Simulation summary

| Crystal | System | Theory | Remark | Shortest bond from adsorbate Si to surface Rh [Å] | Shortest bond from adsorbate H to surface Rh [Å] | Shortest bond from adsorbate I to surface Rh [Å] | Longest I-Si bond length within the adsorbate [Å] | Si-H bond length within the adsorbate [Å] |
|---|---|---|---|---|---|---|---|---|
| SiHI₂ adsorbate on RhSi(011) in the MnP structure type (axis setting b < a < c), Si-terminated and precovered with 10.1 F atoms per nm² | 1.58 nm² surface supercell | rev-vdW-DF2 | the surface itself rearranges; the layer rearranges into a lower form than its reference; the layer has a lower arrangement that the search missed; may include a further rebuilding of the surface | 2.31 | 1.64 | 2.73 | 2.70 | 1.76 |